Simulation summary

ordered FeS0.5Te0.5, 2D form, +2.4% uniaxial strain in its plane, at right angles to a shortest lattice vector
functional: BLYP
density of states within about 0.2 eV of the Fermi energy: 0.684 states/eV per atom

HgMnSSe in P3m1, on the lattice of HgZnSSe
functional: PBEsol
net magnetic moment μ: 1.24 μB/atom